Computed values

| formula | system | method | remark | ⁹¹Zr anisotropic hyperfine coupling constant b (A∥ = a + 2b) [MHz] |
|---|---|---|---|---|
| m-zirconia | defect pair of a Ca-on-Zr substitution and interstitial H, charge 0, spin 1/2, about C1 symmetry, nucleus: Zr with 7 O at 2.09 to 2.17 Å, 2.09 Å from the atom with the most spin | r2SCAN on HSE06 geometries | this charge is never the stable one; the isotropic part lacks core polarization; in a test radical the isotropic part was over 25% off the all-electron value | -0.69 |